DFT results

- Ge₇Si₄C (Cm, monoclinic), neutral missing Si atom (site 3 of 4), 36-atom supercell: r²SCAN mean outward relaxation of the nearest neighbours around the defect -0.285 angstrom, largest displacement magnitude among host-lattice atoms 0.544 angstrom
- CaPdNi2 (R-3m), neutral Ca vacancy (6-fold site), 36-atom cell: r²SCAN mean outward relaxation of the nearest neighbours around the defect -0.109 angstrom, largest displacement magnitude among host-lattice atoms 0.264 angstrom